{"compound": "Cu3PdO6", "space_group": "P2/m", "method": "r2SCAN", "remark": "the magnetic order is undecided", "max. atomic moment [μ_B]": 0.76, "magnetic polarization J [T]": 0.28, "magnitude of the spin polarization at the Fermi level [%]": 39}